We ran hybrid DFT (HSE06) on Hf2 Na5 S8 Sc1 [C2/m] (remark: the crystal is unstable) and found that its width of the electrochemical stability window vs. Na is 0.89 V. We ran r²SCANh on Na2HfS3 [Fddd] and found that its width of the electrochemical stability window vs. Na is 2.06 V.